Computed values

DFT (PBEsol) gives Ca2FeO3 (P-3m1) a formation energy per atom of -2.27 eV per atom.
hybrid DFT (HSE06) predicts that SrCa3Au4P4 (C2/m, monoclinic) has a formation energy per atom of -0.94 eV per atom.
DFT (LDA) gives WPt (Amm2, orthorhombic) (remark: doubtful: it includes the strain energy of another functional's geometry) a formation energy per atom of -0.21 eV per atom.
SCAN gives RaNiBr6 (R-3m) (remark: doubtful: it includes the strain energy of another functional's geometry) a formation energy per atom of -1.21 eV per atom.
DFT (r2SCAN) predicts that LiCuGa2S4 (I-4, tetragonal) has a formation energy per atom of -0.97 eV per atom.
vdW-DF predicts that Ca4AsSbO (I4mm, tetragonal) has a formation energy per atom of -1.88 eV per atom.
PBEsol+D3(BJ) gives Mg2Hg5S7 (R3m, rhombohedral) a formation energy per atom of -0.67 eV per atom.
PET-OMat-S (machine-learned potential) predicts that CaLaPtCu (P3m1, trigonal) has a formation energy per atom of -0.59 eV per atom.
SCAN gives Mg2HfZrCu4 (P4/mmm, tetragonal) (remark: doubtful: it includes the strain energy of another functional's geometry) a formation energy per atom of -0.24 eV per atom.
PET-MAD-S 1.6 (machine-learned potential) gives ZrNb3C2P2 (P3m1, trigonal) a formation energy per atom of -1.01 eV per atom.
hybrid DFT (HSE06) predicts that HfZrTa2Si2 (I4mm, tetragonal) has a formation energy per atom of -0.78 eV per atom.
hybrid DFT (HSE06) predicts that gamma′-TiNi3 has a formation energy per atom of -0.41 eV per atom. Experiment gives TiNi3 (hexagonal, P63/mmc) a formation enthalpy of -33.5 kcal/mol (298 K).
hybrid DFT (HSE06) gives MgScS2 (R-3m, rhombohedral) a formation energy per atom of -1.72 eV per atom.
DFT (PBEsol) predicts that Li2TaBiO6 (R3, rhombohedral) has a formation energy per atom of -2.00 eV per atom.
DFT (PBEsol) gives Sr4TeSe3 (R-3m) a formation energy per atom of -1.99 eV per atom.
r2SCAN-L gives LiAgP2 (C2/m, monoclinic) a formation energy per atom of -0.24 eV per atom.
WC gives Sc5C3N (P6_3mc, hexagonal) (remark: doubtful: it includes the strain energy of another functional's geometry) a formation energy per atom of -0.70 eV per atom.
DFT (r2SCAN) predicts that TiV3C2N2 (I4/mmm, tetragonal) has a formation energy per atom of -1.05 eV per atom.
r2SCAN+D3(BJ) predicts that ordered Zr0.5Ti0.5Al3 (P-6m2, hexagonal) has a formation energy per atom of -0.38 eV per atom.
r2SCAN+SOC gives CaMg5P4 (P-3m1, trigonal) a formation energy per atom of -0.96 eV per atom.
PET-OMAD-S (machine-learned potential) gives MgAuCu2 (I-4m2, tetragonal) a formation energy per atom of -0.21 eV per atom.
DFT (r2SCAN) gives Zn2GeO4 (I-42m, tetragonal) a formation energy per atom of -1.70 eV per atom.
AM05 gives Ag5Sn (R32, rhombohedral) a formation energy per atom of -0.04 eV per atom.
DFT (LDA) gives LiLuTe2 (R-3m, rhombohedral) a formation energy per atom of -1.25 eV per atom.
r2SCAN+SOC predicts that Na3H2F (Immm) has a formation energy per atom of -1.17 eV per atom.
DFT (PBEsol) predicts that Ti3TaNb2W3Al3 (Imm2, orthorhombic) has a formation energy per atom of -0.18 eV per atom.
DFT (PBEsol) predicts that La2AlNiO6 (C2/m, monoclinic) has a formation energy per atom of -2.77 eV per atom.
hybrid DFT (HSE06) predicts that Sr2LaNbO6 (Fm-3m, cubic) has a formation energy per atom of -3.04 eV per atom.
vdW-DF-cx gives Sr3CaAu (Pm-3m, cubic) a formation energy per atom of -0.22 eV per atom.
DFT (PBEsol) predicts that Rb2Mg2PSb (P4mm, tetragonal) has a formation energy per atom of -0.58 eV per atom.
DFT (PBEsol) gives L21 MnRu2Sb a formation energy per atom of -0.07 eV per atom.
PET-OMAD-S (machine-learned potential) predicts that TiNbVN3 (Cm, monoclinic) has a formation energy per atom of -1.45 eV per atom.